Computed values

Task: estimate the PBEsol result for rhombohedral CaPuO4 (space group R-3m) (remark: doubtful).
Answer: density of states N(E) averaged over approximately EF ± 0.2 eV 0.856 states/eV per atom, spin polarisation of the electronic states near the Fermi level 100 % and largest single-site spin moment (m_max) 1.967 Bohr magnetons

Task: estimate the AM05 result for Ti3Ru4 (space group I4/mmm) (on the lattice of Ti3Cu4).
Answer: density of states N(E) averaged over approximately EF ± 0.2 eV 0.925 states/eV per atom

Q: What does LDA give for Cu8SnGe (space group P422) (+1% uniaxial strain along [110], other dimensions held)?
A: The density of states N(E) averaged over approximately EF ± 0.2 eV is 0.255 states/eV per atom.

Task: estimate the r2SCAN result for rhombohedral PtNi2Ge4 (space group R-3m).
Answer: density of states N(E) averaged over approximately EF ± 0.2 eV 0.320 states/eV per atom

Q: What does rVV10 give for rhombohedral Ga2SeTe2 (space group R-3m) (lattice parameters set to Sb2SeTe2 values)?
A: The density of states N(E) averaged over approximately EF ± 0.2 eV is 0.612 states/eV per atom, the C11 is -51.26 GPa, the C12 is 102.7 GPa, the C13 is -1.82 GPa, the C33 is -10.30 GPa and the C44 is 0.95 GPa.

Q: What does PBEsol give for tetragonal Sr2HfTiSe6 (space group P4mm)?
A: The density of states N(E) averaged over approximately EF ± 0.2 eV is 0.176 states/eV per atom.

Task: estimate the r2SCAN result for tetragonal ZrNiAgSi2 (space group I-4m2).
Answer: density of states N(E) averaged over approximately EF ± 0.2 eV 0.307 states/eV per atom, G_VRH 70.52 GPa, E_VRH 183.9 GPa, C11 222.0 GPa, C12 114.7 GPa and C13 120.0 GPa

Q: What does HSE06 give for tetragonal Mn2PtPdNi2 (space group P4/mmm)?
A: The density of states N(E) averaged over approximately EF ± 0.2 eV is 0.336 states/eV per atom, the spin polarisation of the electronic states near the Fermi level is -34.92 % and the largest single-site spin moment (m_max) is 4.098 Bohr magnetons.